DFT results

With HSE06 on r2SCAN+rVV10 geometries, we obtain for CuInP2S6-type monolayer CuInP2S6 (strain: +4% biaxial, structure: nonpolar, lattice: as in the polar phase) (remark: not checked against measurements) an energy difference ΔE vs. the polar structure of 351.96 meV per 10-atom cell.